Calculated properties

With rMS-RPBEl, we obtain for ordered LiMg0.5Zn0.5N [R3m] (applied [11-20]–[1-100] shear of +1.5%) a strain energy per atom of 0.592 meV atom⁻¹ and a τ_shear of 1.268 GPa.
With MACE-MPA-0+D3(BJ) (machine-learned potential), we obtain for In3Ga4P6As [R3m] (+1.5% biaxial strain in the (0001) plane) a strain energy per atom of 4.645 meV atom⁻¹ and a mean in-plane stress (negative in compression) of 2.111 GPa.
With PET-OMAD-S (machine-learned potential), we obtain for CdSiP2 [I-42d] (+1.5% uniaxial strain along [100], other dimensions held) a strain energy per atom of 1.778 meV atom⁻¹ and an applied uniaxial stress (σ > 0 for tension) of 1.782 GPa.
Calculations on cubic In2O3 (+2.4% biaxial strain parallel to (001)) with PET-OMAD-S+D3(BJ) (machine-learned potential) yield a strain energy per atom of 10.61 meV atom⁻¹ and a mean in-plane stress (negative in compression) of 5.350 GPa.
With r2SCAN-L, we obtain for MgZn2O3 [I4/mmm] (+1.5% biaxial strain in the (001) plane) a strain energy per atom of 2.328 meV atom⁻¹ and a mean in-plane stress (negative in compression) of 3.247 GPa.
With SevenNet-l3i5 (machine-learned potential), we obtain for WGe [P213] (-4.5% uniaxial strain along [111]) a strain energy per atom of 15.21 meV atom⁻¹ and an applied uniaxial stress (σ > 0 for tension) of -6.759 GPa.
Calculations on LaLu3O6 [Pmn21] (-1% biaxial strain in the (100) plane) with r²SCAN yield a strain energy per atom of 2.308 meV atom⁻¹ and a mean in-plane stress (negative in compression) of -2.881 GPa.
With LDA, we obtain for hexagonal HgO (uniaxially strained by +0.8% along [0001]) a strain energy per atom of 0.141 meV atom⁻¹ and an applied uniaxial stress (σ > 0 for tension) of 0.364 GPa.
With LDA, we obtain for zinc-blende BeSe [F-43m] (+1% biaxial strain in the (001) plane) a strain energy per atom of 1.487 meV atom⁻¹ and a mean in-plane stress (negative in compression) of 1.431 GPa.
With MEAM (force field), we obtain for rock-salt AlN (-1.2% biaxial strain parallel to (001)) a strain energy per atom of 4.302 meV atom⁻¹ and a mean in-plane stress (negative in compression) of -6.914 GPa.
Calculations on tetragonal ZrO2 (+2% (100) biaxial strain, out-of-plane dimension fixed) with GGA-PBEsol yield a strain energy per atom of 9.705 meV atom⁻¹ and a mean in-plane stress (negative in compression) of 7.087 GPa.
Calculations on Rb2TeS2 [Cmc2_1] (+1% biaxial strain parallel to (001)) with GGA-PBEsol yield a strain energy per atom of 0.826 meV atom⁻¹ and a mean in-plane stress (negative in compression) of 0.422 GPa.
Calculations on FrTl2NbS4 [I-42m] (uniaxially strained by +0.8% along [110]) with GGA-PBEsol yield a strain energy per atom of -0.005 meV atom⁻¹ and an applied uniaxial stress (σ > 0 for tension) of 0.007 GPa.
With GGA-PBEsol, we obtain for ordered Ga0.8Al0.2P0.2As0.8 [R3m] (-2.25% biaxial strain parallel to (0001)) a strain energy per atom of 12.20 meV atom⁻¹ and a mean in-plane stress (negative in compression) of -4.056 GPa.
With r2SCAN+D3(BJ), we obtain for ordered In0.75Ga0.25Se [R3m] (uniaxially strained by +0.8% along [11-20]) a strain energy per atom of 0.363 meV atom⁻¹ and an applied uniaxial stress (σ > 0 for tension) of 0.511 GPa.
Calculations on cristobalite-type GeO2 [P4_12_12] (+3% biaxial strain parallel to (110)) with GGA-PBEsol yield a strain energy per atom of 3.412 meV atom⁻¹ and a mean in-plane stress (negative in compression) of 1.209 GPa.
Calculations on Ba3InO [Pm-3m] (+3% (001) biaxial strain, out-of-plane dimension fixed) with BLYP (remark: doubtful) yield a strain energy per atom of 12.35 meV atom⁻¹.
With MACE-MPA-0 (machine-learned potential), we obtain for Ru4NiPdAl4 [Amm2] (-1.5% uniaxial strain along [001]) a strain energy per atom of 1.326 meV atom⁻¹ and an applied uniaxial stress (σ > 0 for tension) of -2.095 GPa.
Calculations on HgSb2Se2Cl2 [C2/m] (+1.6% biaxial strain in the (001) plane) with r²SCAN yield a strain energy per atom of 1.754 meV atom⁻¹ and a mean in-plane stress (negative in compression) of 0.577 GPa.
With PET-OMat-S (machine-learned potential), we obtain for Sc3ZrCu2 [P4/mmm] (-1.2% biaxial strain parallel to (001)) a strain energy per atom of 1.731 meV atom⁻¹ and a mean in-plane stress (negative in compression) of -1.218 GPa.
Calculations on stannite Cu2CdSiTe4 [I-42m] (+1.5% biaxial strain in the (001) plane, other dimensions held) with GGA-PBEsol yield a strain energy per atom of 4.551 meV atom⁻¹ and a mean in-plane stress (negative in compression) of 1.722 GPa.
With r²SCAN, we obtain for Cs2LiInF6 [P-3m1] (applied [11-20]–[0001] shear of +1.5%) a strain energy per atom of 0.077 meV atom⁻¹ and a τ_shear of 0.089 GPa.
With r2SCAN+rVV10, we obtain for Pb3Sn2S2Se3 [R3m] (-1.5% biaxial strain parallel to (11-20)) a strain energy per atom of 4.064 meV atom⁻¹ and a mean in-plane stress (negative in compression) of -1.660 GPa.
With LDA, we obtain for LaYTl2S4 [P2/m] (+1.6% biaxial strain parallel to (001)) a strain energy per atom of 3.594 meV atom⁻¹ and a mean in-plane stress (negative in compression) of 1.372 GPa.